Computed values

When the (121) surface of SrHfO3 in Pnma is calculated with DFT (r2SCAN), the surface energy γ is 1.43 J m-2.
When Bi1 Sc2 Te1 (10-10) in P6_3/mmc is calculated with DFT (r2SCAN), the surface energy γ is 0.63 J m-2.
When ordered Cd0.5Zn0.5GeAs2 (102) in I-42m is calculated with r²SCAN+rVV10, the surface energy γ is 0.67 J m-2.
When Cs2 F1 I1 (211) in P4/nmm is calculated with DFT (r2SCAN), the surface energy γ is 0.16 J m-2.
When the (011) surface of AgGaS2 (silver gallium disulfide) in P2/m is calculated with DFT (r2SCAN), the surface energy γ is 0.31 J m-2.
When the (210) surface of PdS2O7 in I4/m is calculated with r²SCAN+rVV10, the surface energy γ is 0.12 J m-2.
When Cu1 Ni1 Pd2 (111) in P4/mmm is calculated with DFT (PBEsol), the surface energy γ is 1.77 J m-2.
When the (041) surface of CsNdCdTe3 in Cmcm is calculated with r²SCAN+rVV10, the surface energy γ is 0.38 J m-2.
We ran DFT (r2SCAN) on O4 Th1 V1 (130) in Cmc2_1 and found that its surface energy γ is 1.07 J m-2.
When the (10-13) surface of Ca2MgS3 in P-3m1 is calculated with DFT (r2SCAN), the surface energy γ is 0.63 J m-2.
We ran DFT (r2SCAN) on the (001) surface of ZnGe2(NH3)2(CH3)2S4 in I212121 and found that its surface energy γ is 0.20 J m-2.
We ran r²SCAN+U on Mn3 Mo1 O6 (10-17) in R3 and found that its surface energy γ is 0.87 J m-2.
We ran DFT (r2SCAN) on Ge5 Ho2 Rh3 (121) in Ibam and found that its surface energy γ is 1.29 J m-2.
We ran DFT (r2SCAN) on the (001) surface of K3Sr5Nb4V4O24 in C2 (remark: may be polar) and found that its surface energy γ is 1.04 J m-2.
We ran r²SCAN+rVV10 on chalcopyrite zinc tin diarsenide (116) and found that its surface energy γ is 0.87 J m-2.
When Al1 Fe1 O6 Rh2 (011) in Pmma is calculated with r²SCAN+U, the surface energy γ is 2.01 J m-2.
We ran r²SCAN+rVV10 on Au1 K1 Se2 (310) in P4/mbm (remark: may be polar) and found that its surface energy γ is 0.43 J m-2.
When the (110) surface of TiMo in Pm-3m is calculated with DFT (r2SCAN), the surface energy γ is 2.22 J m-2.
We ran DFT (r2SCAN) on Co2 Rh1 (11-23) in P6_3/mmc and found that its surface energy γ is 2.51 J m-2.
When the (01-15) surface of MnTcO3 in R3c is calculated with r²SCAN+U (remark: may be polar), the surface energy γ is 1.51 J m-2.
When the (103) surface of Nb4V3Mn11 in P4/mmm is calculated with DFT (PBEsol), the surface energy γ is 2.96 J m-2.
When Fe1 Mn2 O6 Ru1 (0001) in R3 is calculated with r²SCAN+U, the surface energy γ is 0.96 J m-2.
When Fe2 Li1 Mo3 N6 (001) in Cmcm is calculated with DFT (PBEsol), the surface energy γ is 1.72 J m-2.
We ran DFT (r2SCAN) on Al1 Mn1 Ta1 (013) in Imma and found that its surface energy γ is 2.39 J m-2.